* Cs4 H5 K1, slab cut parallel to the (11-20) plane, ≈9-Å-thick layer with the outermost Cs substituted by Rb, indices in the ordered crystal's lattice basis: HSE06 hybrid DFT ionization potential (IP) 3.9 eV
* MgHg2S3 [Cmc21], (100) surface, 12.3 Å film: HSE06 hybrid DFT ionization potential (IP) 6.6 eV
* cubic Ca1 Sn1 Zn1 [F-43m, cubic], (110) slab, film 7.0 angstroms in thickness: HSE06 hybrid DFT ionization potential (IP) 4.0 eV
* trigonal Ba1 Co1 O8 V2 [P-3, trigonal], (10-10) slab, film 13.4 angstroms in thickness: HISS ionization potential (IP) 9.1 eV
* Na3Bi [P-3c1], (10-10) surface, 13.5 Å film: HSE06 hybrid DFT ionization potential (IP) 3.7 eV
* trigonal As2 Ga3 In1 N2 [P3m1, trigonal], (11-20) slab, film 5.4 angstroms in thickness: r2SCAN meta-GGA ionization potential (IP) 5.3 eV
* monoclinic Ga3 In1 N2 Sb2 [Cm, monoclinic], (010) slab, film 3.8 angstroms in thickness: rev-vdW-DF2 ionization potential (IP) 5.1 eV
* F6 K2 Na1 Sc1, slab cut parallel to the (100) plane, thickness ~12 Å, Br replacing the outermost F atoms: HISS ionization potential (IP) 8.5 eV